Simulation summary

Compound, Symmetry, Method, Modulus of elasticity in shear [GPa], Modulus of elasticity in tension [GPa]
NaVN2, "R32, no. 155", DFT-r2SCAN, 32, 84
aluminium monotelluride, "P-3m1, no. 164", r²SCAN+rVV10, 15, 37
Li2Be7Nb2O11, "P3m1, no. 156", DFT-r2SCAN, 141, 341
TlInCl2, "P213, no. 198", r²SCAN+rVV10, 8, 20
Ti5TaC3, "C2/m, no. 12", DFT-r2SCAN, 124, 309
Ti3TaW2C6, "P63mc, no. 186", DFT-r2SCAN, 227, 549
Fe10Pt17Al3, "P-1, no. 2", DFT-r2SCAN, 76, 205
Cu9Al, "Pmmn, no. 59", DFT-r2SCAN, 52, 140
LaLu2O3N, "Pnma, no. 62", DFT-r2SCAN, 72, 185
Co3Ni2Pt4, "C2/m, no. 12", DFT-r2SCAN, 89, 235
ThMnCu4, F-43m, DFT-r2SCAN, 45, 120
In3Si4S3, "P-3m1, no. 164", r²SCAN+rVV10, 26, 64
Y3Ge5Br, "Pmmn, no. 59", r²SCAN+rVV10, 47, 114
zeta-divanadium pentoxide, "C2/m, no. 12", r²SCAN+D4, 33, 82
ordered Mg0.25Hg0.75S, "P-43m, no. 215", r²SCAN+rVV10, 14, 40
InGeAsO6, P-31c, r²SCAN+rVV10, 102, 262